Computed values

We ran HSE06 on Sn on Mg's site next to a vacancy of Mg in MgO [Fm-3m] (in the lowest form on its migration path) (remark: not checked against measurements) and found that its defect relaxation volume for q = 0 is 6.3 Å^3.